Zn2HgCd2Te5 (space group R3m)
functional: PBEsol
volume: 31.7 Å³ per atom